First-principles data

Cu2(PO4)F (C2/c) | r2SCAN+U+rVV10 | E_f: -1.80 eV per atom